GePtS2Se2 (P2/m), 2D slab, layer number N = 1 | rVV10 | formation energy per atom: -0.26 eV/atom
(110)-oriented rutile-type IrO2 surface, 9.5 Å thick film | PBEsol | DOS within ~0.2 eV of E_F: 0.670 states/eV per atom
bütschliite C2CaK2O6, point defect Al_C, doped with 12.5% aluminum | LDA (remark: doubtful: the moment doesn't fit the electron count, so bands are partly filled on this k-mesh) | total spin moment m_s of the cell: 0.749 μB | max. atomic spin moment m_s: 0.135 μB
2H-SSeW (P63mc), 2D slab, number of layers: 3 | r2SCAN+D3(BJ) | electron effective mass m*: 0.33 m_e